Calculated properties

compound	space group	case	functional	remark	top optical phonon [cm-1]
CoVSrP$_{2}$	I$\bar{4}$m2	-	MACE-MPA-0 (machine-learned potential)	without LO-TO splitting	350
TiFe4Ir	F-43m	-	rVV10	without LO-TO splitting	394
BiCu$_{3}$	P6$_{3}$/mmc	-	PET-OMAD-S (machine-learned potential)	without LO-TO splitting	217
ordered In$_{0.4}$Ga$_{0.6}$P	Imm2	-	MACE-MPA-0 (machine-learned potential)	without LO-TO splitting	349
PbH$_{3}$BrClF	Pnma	under an applied pressure of 2 GPa	rVV10	without LO-TO splitting	1852
RuPt4NiGe4	Amm2	-	PBEsol	without LO-TO splitting	265
Al$_{2}$InAg$_{3}$Se$_{6}$	I$\bar{4}$2d	-	MACE-MPA-0 (machine-learned potential)	without LO-TO splitting	347
C6H8N2	P21/c	at 3 GPa	PET-MAD-S 1.6+D3(BJ) (machine-learned potential)	without LO-TO splitting	3169